Calculated properties

r2SCAN run on MgRh2Si in Fm-3m, (110) surface finished: E_surf = 1.42 J m⁻²
r2SCAN run on (210)-oriented NaLuTi₂O₆ surface in Pmn2₁ finished: E_surf = 1.16 J m⁻²
r2SCAN+rVV10 run on (010)-oriented Li₂CaI₄ surface in Cmmm finished: E_surf = 0.26 J m⁻²
r2SCAN+D4 run on P4O3S6 in P21/m, (102) surface finished: E_surf = 0.12 J m⁻²
r2SCAN+rVV10 run on HCl in Cmc21, (110) surface finished: E_surf = 0.10 J m⁻²
r2SCAN run on Ti4ZnGa5 in P4/m, (130) surface finished: E_surf = 1.57 J m⁻²
r2SCAN run on (112)-oriented Sc₂Au surface in Pnma finished: E_surf = 1.49 J m⁻²
r2SCAN run on (102)-oriented KInSe₂ surface in I4̄2d finished: E_surf = 0.37 J m⁻²
r2SCAN run on Mg3Cu3Ga8 in Immm, (001) surface finished: E_surf = 0.82 J m⁻²
r2SCAN+U run on (111)-oriented Mn₂Te₃O₈ surface in C2/c finished: E_surf = 0.40 J m⁻²
r2SCAN run on (101̄0)-oriented InTi₄N₃ surface in P6₃/mmc finished: E_surf = 1.84 J m⁻²
r2SCAN run on (210)-oriented aragonite-type LaBO₃ surface finished: E_surf = 0.84 J m⁻²
r2SCAN+rVV10 run on Bi4O7 in P-1, (-112) surface (remark: perhaps lowered by a distortion) finished: E_surf = 0.83 J m⁻²
r2SCAN run on Fe6CoAl in P4/mmm, (113) surface finished: E_surf = 2.48 J m⁻²
r2SCAN run on (331)-oriented Cd₆MnO₈ surface in Fm3̄m finished: E_surf = 1.34 J m⁻²
r2SCAN run on (010)-oriented Zr₂TiC₂ surface in C2/m finished: E_surf = 1.70 J m⁻²